First-principles data

Crystal; System; Theory; Remark; Manganese-55 quadrupolar coupling constant [MHz]
wurtzite gallium mononitride; manganese–vacancy complex (Mn(Ga)–Vac(Ga)), charge +2, spin 5/2, about Cs symmetry, nucleus: Mn with 4 N at 1.68 to 1.87 Å, part of the defect and with the most spin; PBEsol on HSE06 geometries; "not checked against measurements; a state with opposed spins is lower; the ground state is unsure; not a gapped ground state in this method; the sign means little, as η is near 1"; 19.4